First-principles data

According to Eliashberg theory (on r²SCAN's linear response, with PBEsol's spin-orbit correction), L21 MgNi2Sb has a γ (r2SCAN, with SOC correction if any) of 5.96 mJ/(mol K²), a T_c (anisotropic Eliashberg, r2SCAN, any SOC correction included) of 2.0 K, a λ_ep of 0.58, a superconducting critical temperature T_c from the isotropic Eliashberg equations of 1.4 K, a r2SCAN pairing gap variation over the Fermi surface, with spin-orbit correction if any of 106 % and a defect-free London length λ_L calculated with r2SCAN, including the spin-orbit correction if any of 44 nm.

According to r²SCAN with the coupling to phonons, Cu3SeBr2 in Imm2 has a γ (r2SCAN, with SOC correction if any) of 9.36 mJ/(mol K²).